DFT results

crystal	space group	system	theory	result
orthorhombic C<sub>2</sub>NiYb	Amm2	-	MACE-MPA-0 (machine-learned potential)	V/N 12.2 Å³ per atom
tetragonal BiGaHfPt<sub>2</sub>Zr	I-4	-	PET-OMAD-S (machine-learned potential)	bulk modulus K 137 GPa
CaHI	-	Sr<sub>Ca</sub> center in a sheet, dopant: Sr, 25%	DFT-PBEsol	CBM depth below vacuum 2.72 eV
monoclinic C<sub>8</sub>Ta<sub>5</sub>Zr<sub>3</sub>	C2/m	Ta<sub>Zr</sub><sup>×</sup> center (site 2 of 2), supercell of 48 atoms	r²SCAN+SOC	density of states N(E) averaged over approximately E<sub>F</sub> ± 0.4 eV 0.269 states/eV per atom